Formula & System & Theory & Remark & Result \\
\hline
a-SiO$_2$ with an OH site density of 4.1 sites/nm² & reaction [C2F3O2]* + MoCl5 → Cl* + [C2F3O2]MoCl4 at a full inhibitor layer of CF3COOH (bound by CF3COOH + OH* → C2O2F3* + H2O; 3.4 per nm²), less one molecule per cell,, A = 1.45 nm², P = 10 Pa & transition-state theory on r2SCAN+rVV10 & not checked against measurements; one patch of a glass that a learned potential made; the slab has a lower form; with estimated vibrations & log10 of the prefactor of the reaction from the adsorbed state in s⁻¹ at 400 °C 11.8; log10 of the first-order rate constant for reaction of the adsorbed species, in s⁻¹, at 400 °C -2.5 \\
bare Ru(0001) surface & reaction [C5H7O2]* + Ru(C6H6)(chd) → [C5H7O2]Ru(C6H6)* + chd (Ru(C6H6)(chd) = (benzene)(1,3-cyclohexadiene)ruthenium) at a full inhibitor layer of acetylacetone (enol) (bound by Hacac → C5H7O2* + ½ H2; 2.5 per nm²), A = 1.57 nm², P = 10 Pa & transition-state theory on r2SCAN+rVV10 & not checked against measurements; from a constrained structure, not a true saddle; with estimated vibrations & log10 of the prefactor of the reaction from the adsorbed state in s⁻¹ at 250 °C 12.9; log10 of the first-order rate constant for reaction of the adsorbed species, in s⁻¹, at 250 °C -15.1 \\